DFT results

formula & symmetry & functional & remark & result \\
\hline
G-phase Al$_{16}$Co$_{7}$Hf$_{6}$ & - & r²SCAN & - & maximum local moment m$_{max}$ 0.75 Bohr magnetons; net magnetization 0.18 T; magnitude of the spin polarization at the Fermi level 40 % \\
MnNbB$_{3}$ & Cmcm & GGA-PBEsol & - & maximum local moment m$_{max}$ 1.58 Bohr magnetons; net magnetization 0.00 T; magnitude of the spin polarization at the Fermi level 0.00 %; ferromagnetic stabilization energy relative to the lowest competing magnetic order -13 meV per magnetic atom \\
OsVTa$_{2}$ & Fm$\bar{3}$m & r²SCAN & the magnetic order is undecided & maximum local moment m$_{max}$ 0.57 Bohr magnetons; net magnetization 0.00 T; magnitude of the spin polarization at the Fermi level 0.00 %; ferromagnetic stabilization energy relative to the lowest competing magnetic order 0.0 meV per magnetic atom \\
Ti3Ir3Al2 & R3m & GGA-PBEsol & - & maximum local moment m$_{max}$ 1.17 Bohr magnetons; net magnetization 0.00 T; magnitude of the spin polarization at the Fermi level 0.00 %; ferromagnetic stabilization energy relative to the lowest competing magnetic order -26 meV per magnetic atom \\
Ir$_{6}$Ba$_{7}$O$_{19}$ & C2/m & r²SCAN & - & maximum local moment m$_{max}$ 0.28 Bohr magnetons; net magnetization 0.00 T; ferromagnetic stabilization energy relative to the lowest competing magnetic order -7 meV per magnetic atom \\
SrFe$_{2}$P$_{2}$O$_{8}$ & P2$_{1}$/c & r2SCAN+U & - & maximum local moment m$_{max}$ 3.43 Bohr magnetons; net magnetization 0.00 T; ferromagnetic stabilization energy relative to the lowest competing magnetic order -3 meV per magnetic atom \\
Sn$_{16}$In$_{31}$NbS$_{16}$ & P2 & r2SCAN+rVV10 & the magnetic order is undecided & maximum local moment m$_{max}$ 1.08 Bohr magnetons; net magnetization 0.01 T; magnitude of the spin polarization at the Fermi level 81 %; ferromagnetic stabilization energy relative to the lowest competing magnetic order 0.0 meV per magnetic atom \\
Mo$_{7}$TiCr$_{8}$F$_{48}$ & R$\bar{3}$ & r2SCAN+U & - & maximum local moment m$_{max}$ 2.39 Bohr magnetons; net magnetization 0.06 T; ferromagnetic stabilization energy relative to the lowest competing magnetic order -7 meV per magnetic atom \\